Ta2Zr3C5 (space group C2/m, monoclinic), tungsten replacing tantalum, 1 in 6 / r²SCAN+D3(BJ)-ATM+SOC (remark: doubtful: it includes the strain energy of another functional's geometry) / substitution energy E_sub 1.86 eV
Ca2Ag4ZnAl3 (space group P-4m2), neutral O interstitial, 30-atom cell, from the pure elements / r²SCAN+rVV10 / formation energy -3.89 eV
Pd3PtMg2 (space group Cmmm, orthorhombic) / DFT-r2SCAN / density of states within about 0.2 eV of the Fermi energy 0.419 states/eV per atom
GaIn2Sc2N5(100) surface (space group C2/m, monoclinic), 13.8 Å film / DFT-r2SCAN / mean NN distance 2.155 Å / film thickness t from the outermost nuclear positions 12.78 Å / minimum nearest-neighbour distance 1.890 Å
hexagonal delafossite CuScO2 / DFT-r2SCAN / theoretical widest band gap in the vicinity of the Fermi level 2.620 eV / theoretical gap between the highest occupied and lowest unoccupied levels 2.620 eV [experiment: CuScO2 (phase not stated): optical gap 3.3 eV]
NiCoTaSi3(11-20) surface (space group R3m, rhombohedral), 5.8 Å film / SOGGA / WF 4.49 eV
Zn5NiTi2 (space group I4/mmm, tetragonal), neutral nickel-on-titanium antisite defect, 32-atom cell, from the pure elements / DFT-PBEsol / formation energy 0.46 eV
Nb5B2As (space group Fmmm, orthorhombic) / AM05 / density of states within about 0.4 eV of the Fermi energy 0.310 states/eV per atom
In2Au3Ni4 (space group C2/m, monoclinic) / MACE-MPA-0 (machine-learned potential) / formation enthalpy -0.05 eV per atom
GaZnMn2 (space group Fm-3m, cubic) / r²SCAN+rVV10 / density of states within about 0.2 eV of the Fermi energy 0.445 states/eV per atom / average band velocity magnitude at EF 5.243 10⁵ m/s / degree of spin polarisation around EF -34.64 % / largest single-site spin moment (m_max) 3.686 μB
CsClF6 (space group R-3, rhombohedral), neutral fluorine self-interstitial, 24-atom cell / DFT-PBEsol / total spin moment ms of the cell 1 μB / largest single-site spin moment (m_max) 0.594 μB
TlCaSbCl6 (space group P312, trigonal), neutral krypton at an interstitial site, 27-atom cell, from the pure elements / DFT-r2SCAN / formation energy 0.79 eV
Mg5P8 (space group C2/m, monoclinic), neutral magnesium-on-phosphorus antisite defect (site 1 of 3), 26-atom cell, P-rich / DFT-r2SCAN / formation energy 4.62 eV
AuScBaTe3 (space group P2_1/m, monoclinic) / PET-OMAD-S (machine-learned potential) / volume 29.7 Å³/atom
Ga2AuPt(010) surface (space group Pmc2_1, orthorhombic), 12.7 Å film / r²SCAN+SOC (remark: doubtful: it includes the strain energy of another functional's geometry) / surface energy γ 1.34 J/m2
Al6RhIr5(010) surface (space group Cmmm, orthorhombic), 19.0 Å film / r²SCAN+SOC / theoretical band gap 0.00 eV